Computed values

r2SCAN meta-GGA run on AlSbO4 (aluminum antimonate) in I41md finished: n_o = 1.895, refractive index for light polarized along the c axis = 1.953
r2SCAN and r2SCAN+rVV10 run on In2SnTe4 in I-4 finished: n_o = 3.935, refractive index for light polarized along the c axis = 3.267
r2SCAN meta-GGA run on ScNbNi2Sn2 in R3m finished: n_o = 4.623, refractive index for light polarized along the c axis = 4.466
r2SCAN meta-GGA run on BaTiO3 in C2221 finished: n (E ∥ a) = 2.215, n (E ∥ b) = 2.272, refractive index for light polarized along the c axis = 2.334 [expt.: BaTiO3 (P4mm): refractive index 2.4 (single crystal, at 633 nm, in the basal plane); BaTiO3 (phase not stated): refractive index 2.4 (single crystal, at 550 nm, along c, tetragonal 4mm)]
r2SCAN meta-GGA run on ordered MgTe0.8S0.2 in P3m1 finished: n_o = 2.183, refractive index for light polarized along the c axis = 2.206
r2SCAN and r2SCAN+rVV10 run on Ag2HgI4 (silver tetraiodomercurate) in I-4 finished: n_o = 2.290, refractive index for light polarized along the c axis = 2.284
r2SCAN meta-GGA run on wurtz-stannite Ag2CdSiS4 finished: n (E ∥ a) = 2.361, n (E ∥ b) = 2.401, refractive index for light polarized along the c axis = 2.446
r2SCAN meta-GGA run on SrAs2O4 in C2 finished: refractive index n for polarisation along θ = 23° from z, φ = 180° from x = 1.721, refractive index n for polarisation along θ = 67° from z, φ = 0° from x = 1.756, n (E ∥ b) = 1.860
r2SCAN meta-GGA run on Al3BN4 in Cm finished: refractive index n for polarisation along θ = 55° from z, φ = 180° from x = 2.095, n (E ∥ b) = 2.116, refractive index n for polarisation along θ = 35° from z, φ = 0° from x = 2.128
r2SCAN meta-GGA run on Ca2YSbO6 in Pc finished: refractive index n for polarisation along θ = 9° from z, φ = 180° from x = 1.894, n (E ∥ b) = 1.928, refractive index n for polarisation along θ = 81° from z, φ = 0° from x = 1.931
r2SCAN meta-GGA run on AgIn5Se4S4 in P-42m finished: n_o = 2.571, refractive index for light polarized along the c axis = 2.552
r2SCAN meta-GGA run on AgMgAsO4 in I-4 finished: n_o = 1.688, refractive index for light polarized along the c axis = 1.699
r2SCAN meta-GGA run on CuAlSiSe4 in I-4 finished: n_o = 2.553, refractive index for light polarized along the c axis = 2.597
r2SCAN meta-GGA run on Ga5As2PS3 in Pmm2 finished: n (E ∥ a) = 2.797, n (E ∥ b) = 2.721, refractive index for light polarized along the c axis = 2.759
r2SCAN meta-GGA run on SrSi6N8 in Imm2 finished: n (E ∥ a) = 2.049, n (E ∥ b) = 2.065, refractive index for light polarized along the c axis = 2.102
r2SCAN and r2SCAN+rVV10 run on ZnIn2Te2Se2 in C2 finished: n (E ∥ b) = 2.758, refractive index n for polarisation along θ = 1° from z, φ = 180° from x = 2.765, refractive index n for polarisation along θ = 89° from z, φ = 0° from x = 2.904